[GGA-PBEsol] Ni₆SbSi [P4/mmm, tetragonal]: a-axis length = 3.587 Å, c-axis length = 7.099 Å, density ρ = 9.129 g/cm^3, mean nearest-neighbour (NN) spacing = 2.460 Å
[BEEF-vdW] Ti7Ni [I4/mmm]: formation enthalpy = -0.01 eV/atom
[r²SCAN] Ag₂CeN₂ [P3̄m1, trigonal], -2.4% (0001) biaxial strain: a-axis length = 3.543 Å, c-axis length = 6.866 Å, density ρ = 8.540 g/cm^3, mean nearest-neighbour (NN) spacing = 2.387 Å, smallest first-neighbour distance of nitrogen = 2.369 Å, d_max from N to its first coordination shell = 2.415 Å
[OFR2] Au₂CoGa₂ [P3m1, trigonal]: formation enthalpy = -0.05 eV/atom
[BEEF-vdW] B₄CCl₆O [R3m, rhombohedral], at p = 0.5 GPa (remark: doubtful: the result may have an error that comes from the set-up or the analysis): CBM effective mass = 2.57 m_0
[r²SCAN] F₆InTl [R3̄, rhombohedral], at the lattice parameters of BiInF₆: C33 = 60.83 GPa, C44 = 31.80 GPa, polycrystalline transverse sound velocity = 1.733 km/s, Debye temperature Θ_D from the average sound velocity = 219.7 K
[GFN1-xTB (tight binding)] Sn3Ge2Si7 [Cm], +2.4% uniaxial strain along [001], other dimensions held: strain energy E_s = 4.551 meV per atom, longitudinal stress in uniaxial tension (+) or compression (−) = 2.396 GPa
[BEEF-vdW] HNaSe [P2₁/m, monoclinic] (remark: doubtful): directional harmonic mean hole mass ⟨1/m_h*⟩⁻¹ = 0.696 m_0
[HSE] NaRuS₂ [P3̄m1, trigonal] (remark: doubtful: a missing or small moment may come from starting with too little spin, or none): near-Fermi-level density of states (DOS, window half-width ≈ 0.2 eV) = 0.672 states/eV per atom, mean Fermi velocity ⟨v_F⟩ = 2.468 10⁵ m/s
[HSE] BaCa3Rh6Cu2 [R3m], -3.6% uniaxial strain along [0001], other dimensions held: near-Fermi-level density of states (DOS, window half-width ≈ 0.4 eV) = 0.575 states/eV per atom, strain energy E_s = 12.63 meV per atom, longitudinal stress in uniaxial tension (+) or compression (−) = -6.579 GPa
[HSE] Mn2O3 [R-3], -3% biaxial strain in the (0001) plane: magnetization M = 1.60 μB/atom
[r²SCAN+SOC] ordered Rb₀.₅K₀.₅PbP [P3m1, trigonal], at the lattice parameters of RbKPb₂As₂: directional harmonic mean hole mass ⟨1/m_h*⟩⁻¹ = 0.378 m_0
[r²SCAN] AgGaS₂ [I4̄2d, tetragonal], at the lattice parameters of AgGaSe₂: CBM effective mass = 0.16 m_0
[SCAN] Ga₄Sb₂SeSn [I4̄2m, tetragonal] (remark: doubtful: it includes the strain energy of another functional's geometry): formation enthalpy = -0.18 eV/atom
[HSE] Pd₄W [I4/m, tetragonal]: near-Fermi-level density of states (DOS, window half-width ≈ 0.2 eV) = 0.539 states/eV per atom
[HSE12] AgBaBi₂Cu [P4/nmm, tetragonal], at the lattice parameters of BaAgCuSb₂: near-Fermi-level density of states (DOS, window half-width ≈ 0.2 eV) = 0.255 states/eV per atom